First-principles data

the first transition state in the aqueous cleavage of the Ge-N bond of Ge(OH)3-NHGeH3 (a cluster model of germanium oxynitride) by acid hydrolysis with H3O⁺, 3 further explicit waters, etchant at 1 mol/L, associative path; at this point: Ge-O forms | B3LYP-D4/C-PCM | Ge-N distance (bond to the leaving group): 1.928 Å | magnitude of the imaginary frequency: 94 cm-1 | Ge-O distance (forming bond): 2.825 Å | angle between the forming bond and the bond to the leaving group: 169 degrees
a-InGaZnO (In:Ga:Zn = 2:3:1), O atom (bonded to 1 In, 1 Ga and 1 Zn at 1.80 to 2.13 Å), non-defective cell, melt-quench realization 1 | DFT (r2SCAN) (remark: such values missed their lab check; a learned potential made the glass) | quadrupole coupling C_Q of ¹⁷O: -5.07 MHz | field-gradient asymmetry η: 0.42
gas-phase reaction e + RhH<sub>2</sub>F → RhHF + H⁺ + 2e | CCSD(T)//ωB97X-D3(BJ) (remark: not checked against measurements; a species has a lower, rearranged form) | thermochemical threshold energy at 0 K: 16.43 eV
aqueous [Ir(OH)<sub>2</sub>(H<sub>2</sub>O)<sub>4</sub>]⁺ ion, six-coordinate octahedral, total spin 0 | B3LYP-D4/C-PCM with no outer waters | highest harmonic wavenumber: 3784 cm-1
a-InGaZnO<sub>4</sub>, mean spectrum of 8 random O atoms, quenched structure 8, no defects, broadening of 1 eV, energy axis shifted so the ZnO peak matches experiment | r2SCAN with half a core hole (remark: such values missed their lab check; a learned potential made the glass) | onset of the O K-edge absorption (where the cross-section reaches 0.25 Mb): 532.07 eV | centroid of the O K-edge absorption (over 528 to 548 eV): 539.05 eV | peak energy of the O K-edge absorption (the only peak): 535.8 eV
CrB-type NbB (Cmcm) | r2SCAN (VASP) (remark: not checked against measurements) | Fermi surface area summed over both spins: 21.3 Å⁻² | mean Fermi velocity: 6.89 ×10⁵ m/s | density of states at the Fermi level: 0.235 states/(eV atom)
gas-phase reaction TeMeCl → TeMe + Cl | ωB97M(2)//PBE0-D3(BJ) (remark: spin-orbit coupling is treated only roughly) | bond dissociation enthalpy at 298 K: 257.3 kJ/mol
diamond cubic silicon (#227), native silicon interstitial (Si<sub>i</sub>), most stable geometry for each charge state | hybrid DFT (HSE06) | transition level above the valence band top at a hydrostatic volume change of -1.5% (+2/0): 0.635 eV | transition level above the valence band top at a hydrostatic volume change of +1.5% (+2/0): 0.635 eV | transition level above the valence band top at -2% biaxial strain in the (001) plane in the most favourable orientation (+2/0): 0.519 eV | transition level above the valence band top at +2% biaxial strain in the (001) plane in the most favourable orientation (+2/0): 0.436 eV | transition level above the valence band top at -1% strain under uniaxial stress along [110] in the most favourable orientation (+2/0): 0.539 eV | transition level above the valence band top at +1% strain under uniaxial stress along [110] in the most favourable orientation (+2/0): 0.561 eV